First-principles data

Formula	Case	Functional	Remark	Result
non-crystalline SiO2 with 4.1 surface OH groups per square nanometer	reaction Ru(tmm)(CO)3 → Ru(tmm)(CO)2* + CO (Ru(tmm)(CO)3 = tricarbonyl(trimethylenemethane)ruthenium) at a full inhibitor layer of 1,3-diisopropylimidazol-2-ylidene (bound by IiPr + H* → C9H17N2*; 0.7 per nm²), 1.45 nm² cell, gas at 10 Pa	transition-state theory on ωB97M-V//r2SCAN+rVV10	not checked against measurements; an unconfirmed saddle; one patch of a glass that a learned potential made; the slab has a lower form; with estimated vibrations	log10 of net reaction events per site per second at 150 °C, disregarding competing reactions -14.2; log10 of net reaction events per site per second at 250 °C, disregarding competing reactions -11.9; log10 of net reaction events per site per second at 350 °C, disregarding competing reactions -10.2
Cu (111), bare	reaction [CHO2]* + Ru(tmm)(CO)3 → [CHO2]Ru(tmm)(CO)2* + CO (Ru(tmm)(CO)3 = tricarbonyl(trimethylenemethane)ruthenium) at a full inhibitor layer of HCOOH (bound by HCOOH → CHO2* + ½ H2; 6.7 per nm²), less one molecule per cell,, 1.48 nm² cell, gas at 10 Pa	transition-state theory on r2SCAN+rVV10	not checked against measurements; with estimated vibrations	log10 of net reaction events per site per second at 150 °C, disregarding competing reactions -11.2; log10 of net reaction events per site per second at 250 °C, disregarding competing reactions -9.1; log10 of net reaction events per site per second at 350 °C, disregarding competing reactions -7.8
Mo (110), bare	reaction CoCp2 → Co(C5H5)* + C5H5* (CoCp2 = bis(cyclopentadienyl)cobalt), 1.12 nm² cell, gas at 10 Pa	transition-state theory on rev-vdW-DF2//r2SCAN+rVV10	this method missed its lab check on sticking probabilities; crowded by its periodic images; from a constrained structure, not a true saddle; the adsorbed molecule has a nearly broken bond; with estimated vibrations	log10 of net reaction events per site per second at 150 °C, disregarding competing reactions -2.8; log10 of net reaction events per site per second at 250 °C, disregarding competing reactions 0.2; log10 of net reaction events per site per second at 350 °C, disregarding competing reactions 2.3; log10 of net reaction events per site per second at 450 °C, disregarding competing reactions 3.5
amorphous HfO2 with 6.7 OH per nm²	reaction [C3H3N2]H* + Hf(NMe2)4 → [C3H3N2]Hf(NMe2)3* + HNMe2 (Hf(NMe2)4 = tetrakis(dimethylamido)hafnium) at a full inhibitor layer of imidazole (bound by imidazole + OH* → C3H3N2* + H2O; 3.3 per nm²), less one molecule per cell,, 1.19 nm² cell, gas at 10 Pa	transition-state theory on ωB97M-V//r2SCAN+rVV10	not checked against measurements; an unconfirmed saddle; one patch of a glass that a learned potential made; other bonds change too; with estimated vibrations	log10 of net reaction events per site per second at 150 °C, disregarding competing reactions 4.1; log10 of net reaction events per site per second at 250 °C, disregarding competing reactions 4.1; log10 of net reaction events per site per second at 350 °C, disregarding competing reactions 4.0
non-crystalline Al2O3 with 7.2 surface OH groups per square nanometer	reaction O-H* + MoCl5 → O-MoCl4* + HCl at a full inhibitor layer of benzoic acid (bound by PhCOOH + OH* → C7H5O2* + H2O; 4.5 per nm²), less one molecule per cell,, 1.11 nm² cell, gas at 10 Pa	transition-state theory on rev-vdW-DF2//r2SCAN+rVV10	not checked against measurements; an unconfirmed saddle; one patch of a glass that a learned potential made; other bonds change too; the slab has a lower form; with estimated vibrations	log10 of net reaction events per site per second at 250 °C, disregarding competing reactions -2.4; log10 of net reaction events per site per second at 400 °C, disregarding competing reactions -2.2; log10 of net reaction events per site per second at 550 °C, disregarding competing reactions -2.0
W (110), bare	reaction Ru(tmm)(CO)3 → C7H5O3Ru* + H* (by C-H scission; Ru(tmm)(CO)3 = tricarbonyl(trimethylenemethane)ruthenium) at a full inhibitor layer of acetylacetone (enol) (bound by Hacac → C5H7O2* + ½ H2; 2.7 per nm²), 1.48 nm² cell, gas at 10 Pa	transition-state theory on optB88-vdW//r2SCAN+rVV10	not checked against measurements; an unconfirmed saddle; assumes that the H is carried off; the top may be a constrained point on the way into the layer; with estimated vibrations	log10 of net reaction events per site per second at 150 °C, disregarding competing reactions -25.6; log10 of net reaction events per site per second at 250 °C, disregarding competing reactions -21.4; log10 of net reaction events per site per second at 350 °C, disregarding competing reactions -18.5
amorphous Si2N2O with 1.7 NH2, 3.4 OH and 3.4 NH per nm²	reaction O-H* + Hf(MeCp)2Me(OMe) → O-Hf(MeCp)2Me* + MeOH (Hf(MeCp)2Me(OMe) = methoxo(methyl)bis(methylcyclopentadienyl)hafnium), 1.18 nm² cell, gas at 10 Pa	transition-state theory on r2SCAN+rVV10	this method missed its lab check on sticking probabilities; its edge-sharing tetrahedra may be unusually reactive; one patch of a glass that a learned potential made; the slab has a lower form	log10 of net reaction events per site per second at 150 °C, disregarding competing reactions 2.1; log10 of net reaction events per site per second at 250 °C, disregarding competing reactions 0.9; log10 of net reaction events per site per second at 350 °C, disregarding competing reactions 0.2; log10 of net reaction events per site per second at 450 °C, disregarding competing reactions -0.4
Ru(0001) surface with a full monolayer of hydrogen adsorbed at fcc sites	reaction HfCp(NMe2)3 → Hf(C5H5)(NMe2)2* + NMe2* (HfCp(NMe2)3 = (cyclopentadienyl)tris(dimethylamido)hafnium), 1.01 nm² cell, gas at 10 Pa	transition-state theory on optB88-vdW//r2SCAN+rVV10	r2SCAN+rVV10 missed its lab check on sticking probabilities; a lower, reacted state exists; an approximate top, which may be no true saddle; another reaction may be faster; crowded by its periodic images; the product can fall back, so it assumes a further step that takes 1 s; with estimated vibrations	log10 of net reaction events per site per second at 250 °C, disregarding competing reactions -16.4; log10 of net reaction events per site per second at 350 °C, disregarding competing reactions -16.6; log10 of net reaction events per site per second at 450 °C, disregarding competing reactions -16.7
model native oxide of W: a-WO3, 4.1 OH nm⁻²	reaction Ru(PhEt)(Et-chd) → C16H21Ru* + H* (by C-H scission; Ru(PhEt)(Et-chd) = (1-ethyl-1,4-cyclohexadiene)(ethylbenzene)ruthenium), 1.46 nm² cell, gas at 10 Pa	transition-state theory on r2SCAN+rVV10	this method missed its lab check on sticking probabilities; a lower path may exist; an electron probably moves on adsorption; crowded by its periodic images; one patch of a glass that a learned potential made; the adsorbed molecule is an ion; the path runs on past a lower product; the path was followed in a higher electronic state; the product can fall back, so it assumes a further step that takes 1 s; with estimated vibrations	log10 of net reaction events per site per second at 150 °C, disregarding competing reactions -16.2; log10 of net reaction events per site per second at 250 °C, disregarding competing reactions -15.8; log10 of net reaction events per site per second at 350 °C, disregarding competing reactions -15.6; log10 of net reaction events per site per second at 450 °C, disregarding competing reactions -15.5
Co(0001) surface with a full monolayer of hydrogen adsorbed at fcc sites	reaction Ru(EtCp)2 → C14H17Ru* + H* (by C-H scission; Ru(EtCp)2 = bis(ethylcyclopentadienyl)ruthenium), 0.84 nm² cell, gas at 10 Pa	transition-state theory on optB88-vdW//r2SCAN+rVV10	r2SCAN+rVV10 missed its lab check on sticking probabilities; another reaction may be faster; assumes that the H is carried off; crowded by its periodic images	log10 of net reaction events per site per second at 150 °C, disregarding competing reactions -11.9; log10 of net reaction events per site per second at 250 °C, disregarding competing reactions -9.5; log10 of net reaction events per site per second at 350 °C, disregarding competing reactions -8.1; log10 of net reaction events per site per second at 450 °C, disregarding competing reactions -7.0
amorphous Ta2O5 with 4.7 OH per nm², carrying the product of O-H* + Mo(PhEt)2 → O-Mo(PhEt)(PhEt·H)*	reaction Mo(PhEt)(PhEt·H)* + H2 → MoH(PhEt)* + PhEt·H2, 1.27 nm² cell, gas at 10 Pa	transition-state theory on HSE06-D3(BJ)//r2SCAN+rVV10	not checked against measurements; a lower path may exist; a structure isn't fully relaxed; includes a rearrangement of the surface; its electronic state is in doubt; one patch of a glass that a learned potential made; the precursor's own reaction is doubtful; the reference surface isn't in its lowest form; the saddle may be that of another motion; the slab has a lower form; the surface rearranged as it relaxed	log10 of net reaction events per site per second at 150 °C, disregarding competing reactions -6.9; log10 of net reaction events per site per second at 250 °C, disregarding competing reactions -4.6; log10 of net reaction events per site per second at 350 °C, disregarding competing reactions -3.0; log10 of net reaction events per site per second at 450 °C, disregarding competing reactions -1.8
bare Pt(111)	reaction Ru(acac)2(CO)2 → Ru(acac)2(CO)* + CO* (Ru(acac)2(CO)2 = bis(acetylacetonato)dicarbonylruthenium), 1.67 nm² cell, gas at 10 Pa	transition-state theory on r2SCAN+rVV10	this method missed its lab check on sticking probabilities; the adsorbed molecule has a nearly broken bond; the product can fall back, so it assumes a further step that takes 1 s; with estimated vibrations	log10 of net reaction events per site per second at 150 °C, disregarding competing reactions 2.6; log10 of net reaction events per site per second at 250 °C, disregarding competing reactions 3.8; log10 of net reaction events per site per second at 350 °C, disregarding competing reactions 3.4; log10 of net reaction events per site per second at 450 °C, disregarding competing reactions 2.9
wurtzite CoO(0001) with 5.7 bridging OH per nm² (a model of cobalt's native oxide)	reaction O-H* + HfCl4 → O-HfCl3* + HCl at a full inhibitor layer of (dimethylamino)trimethylsilane (bound by SiMe3(NMe2) + H* → SiC3H9* + C2H7N; 2.8 per nm²), 1.40 nm² cell, gas at 10 Pa	transition-state theory on HSE06-D3(BJ)//r2SCAN+rVV10	not checked against measurements; from a constrained structure, not a true saddle; other bonds change too; the inhibitors move aside, over an unknown barrier; the top may be a constrained point on the way into the layer; with estimated vibrations	log10 of net reaction events per site per second at 150 °C, disregarding competing reactions -15.5; log10 of net reaction events per site per second at 250 °C, disregarding competing reactions -12.9; log10 of net reaction events per site per second at 350 °C, disregarding competing reactions -11.2
amorphous TiO2 with 4.1 OH per nm²	reaction O-[C3H9Si]* + TiCl4 → O-TiCl3* + [C3H9Si]Cl at a full inhibitor layer of (dimethylamino)trimethylsilane (bound by SiMe3(NMe2) + H* → SiC3H9* + C2H7N; 3.4 per nm²), less one molecule per cell,, 1.46 nm² cell, gas at 10 Pa	transition-state theory on rev-vdW-DF2//r2SCAN+rVV10	not checked against measurements; one patch of a glass that a learned potential made; with estimated vibrations	log10 of net reaction events per site per second at 150 °C, disregarding competing reactions -7.3; log10 of net reaction events per site per second at 250 °C, disregarding competing reactions -6.1; log10 of net reaction events per site per second at 350 °C, disregarding competing reactions -5.3
hydroxylated m-ZrO2(-111), bridging OH coverage 4.5 nm⁻²	reaction Ru(acac)2(CO)2 → RuC12H14O6* (in which its C bonds to the surface's O; Ru(acac)2(CO)2 = bis(acetylacetonato)dicarbonylruthenium), 1.33 nm² cell, gas at 10 Pa	transition-state theory on optB88-vdW//r2SCAN+rVV10	r2SCAN+rVV10 missed its lab check on sticking probabilities; crowded by its periodic images; includes a rearrangement of the surface; the adsorbed molecule has a nearly broken bond; the saddle may be that of another motion; with estimated vibrations	log10 of net reaction events per site per second at 150 °C, disregarding competing reactions -19.9; log10 of net reaction events per site per second at 250 °C, disregarding competing reactions -13.4; log10 of net reaction events per site per second at 350 °C, disregarding competing reactions -10.2; log10 of net reaction events per site per second at 450 °C, disregarding competing reactions -9.2
hydroxylated (0001) surface of hexagonal La2O3 with 10.0 OH groups per nm²	reaction O-H* + Hf(NMe2)4 → O-Hf(NMe2)3* + HNMe2 (Hf(NMe2)4 = tetrakis(dimethylamido)hafnium) at a full inhibitor layer of butanethiol (bound by BuSH + OH* → C4H9S* + H2O; 5.8 per nm²), less one molecule per cell,, 1.20 nm² cell, gas at 10 Pa	transition-state theory on rev-vdW-DF2//r2SCAN+rVV10	not checked against measurements; from a constrained structure, not a true saddle; the final products' energy is unknown; the slab has a lower form; the surface has many forms, and lower ones may exist; with estimated vibrations	log10 of net reaction events per site per second at 150 °C, disregarding competing reactions -65.1; log10 of net reaction events per site per second at 250 °C, disregarding competing reactions -54.2; log10 of net reaction events per site per second at 350 °C, disregarding competing reactions -46.8
bare C54-TiSi2(001)	reaction Hf(NMe2)4 → C8H23HfN4* + H* (by C-H scission; Hf(NMe2)4 = tetrakis(dimethylamido)hafnium) at a full inhibitor layer of butanal (bound by butanal → C4H7O* + H*; 3.8 per nm²), 1.57 nm² cell, gas at 10 Pa	transition-state theory on rev-vdW-DF2//r2SCAN+rVV10	not checked against measurements; a product has no bond to the surface, and might desorb; an unconfirmed saddle; assumes that the H is carried off; the inhibitors move aside, over an unknown barrier; the slab has a lower form; with estimated vibrations	log10 of net reaction events per site per second at 150 °C, disregarding competing reactions -8.8; log10 of net reaction events per site per second at 250 °C, disregarding competing reactions -8.5; log10 of net reaction events per site per second at 350 °C, disregarding competing reactions -8.3
Ge(100)-p(2×2) (bare surface, buckled dimers)	reaction Ge2H6 → GeH2(GeH3)* + H*, 1.28 nm² cell, gas at 10 Pa	transition-state theory on r2SCAN+rVV10	this method missed its lab check on sticking probabilities; a lower path may exist; the product can fall back, so it assumes a further step that takes 1 s	log10 of net reaction events per site per second at 150 °C, disregarding competing reactions 2.0; log10 of net reaction events per site per second at 250 °C, disregarding competing reactions 1.6; log10 of net reaction events per site per second at 350 °C, disregarding competing reactions 0.9; log10 of net reaction events per site per second at 450 °C, disregarding competing reactions -0.8
bare TiN(100)	reaction [C4H9S]* + InCp → C5H5* + [C4H9S]In (InCp = (cyclopentadienyl)indium) at a full inhibitor layer of butanethiol (bound by BuSH → C4H9S* + ½ H2; 5.6 per nm²), 1.78 nm² cell, gas at 10 Pa	transition-state theory on optB88-vdW//r2SCAN+rVV10	not checked against measurements; from a constrained structure, not a true saddle; the final products' energy is unknown; the reference layer relaxed to a lower form; with estimated vibrations	log10 of net reaction events per site per second at 150 °C, disregarding competing reactions -40.6; log10 of net reaction events per site per second at 250 °C, disregarding competing reactions -32.7; log10 of net reaction events per site per second at 350 °C, disregarding competing reactions -27.4
Rh (111), bare	reaction MoO2Cl2 → MoO2Cl* + Cl* at a full inhibitor layer of butanethiol (bound by BuSH → C4H9S* + ½ H2; 7.0 per nm²), less one molecule per cell,, 0.99 nm² cell, gas at 10 Pa	transition-state theory on r2SCAN+rVV10	not checked against measurements; r2SCAN+rVV10's magnetism here may be an artefact; the product can fall back, so it assumes a further step that takes 1 s; the reference layer relaxed to a lower form; with estimated vibrations	log10 of net reaction events per site per second at 250 °C, disregarding competing reactions -22.5; log10 of net reaction events per site per second at 400 °C, disregarding competing reactions -20.4; log10 of net reaction events per site per second at 550 °C, disregarding competing reactions -19.1
β-Si3N4(0001) with 6.0 Cl and 6.0 NH per nm²	reaction N-H* + HfCp(NMe2)3 → N-Hf(C5H5)(NMe2)2* + HNMe2 (HfCp(NMe2)3 = (cyclopentadienyl)tris(dimethylamido)hafnium), 1.50 nm² cell, gas at 10 Pa	transition-state theory on r2SCAN+rVV10	this method missed its lab check on sticking probabilities; a higher saddle may lie on the way; an unconfirmed saddle; an upper limit; the final products' energy is unknown; the product isn't quite the equation's; with estimated vibrations	log10 of net reaction events per site per second at 150 °C, disregarding competing reactions -40.1; log10 of net reaction events per site per second at 250 °C, disregarding competing reactions -33.7; log10 of net reaction events per site per second at 350 °C, disregarding competing reactions -29.3; log10 of net reaction events per site per second at 450 °C, disregarding competing reactions -26.1
amorphous MoO3, OH coverage 4.1 nm⁻² (native MoOx model)	reaction Ru(EtCp)2 → C14H17Ru* + H* (by C-H scission; Ru(EtCp)2 = bis(ethylcyclopentadienyl)ruthenium) at a full inhibitor layer of 3-hexyne (bound by hexyne + H* → C6H11*; 2.7 per nm²), 1.46 nm² cell, gas at 10 Pa	transition-state theory on rev-vdW-DF2//r2SCAN+rVV10	not checked against measurements; a higher saddle may lie on the way; its electronic state is in doubt; no saddle was found; one patch of a glass that a learned potential made; the product can fall back, so it assumes a further step that takes 1 s; the products lie above the transition state; with estimated vibrations	log10 of net reaction events per site per second at 150 °C, disregarding competing reactions -15.6; log10 of net reaction events per site per second at 250 °C, disregarding competing reactions -15.3; log10 of net reaction events per site per second at 350 °C, disregarding competing reactions -15.0